Calculated properties

## ordered Hg₀.₂₅Zn₀.₇₅Se₀.₅Te₀.₅ (No. 156), In_Zn defect (next to 4 Se), 1 out of 12
PBEsol results
substitution energy: 0.86 eV

## Sn₃Ge₈Si (No. 25), P_Sn defect (next to 2 Si and 2 Sn), 1 out of 12
BEEF-vdW results
remark: doubtful: it includes the strain energy of another functional's geometry
substitution energy: -0.05 eV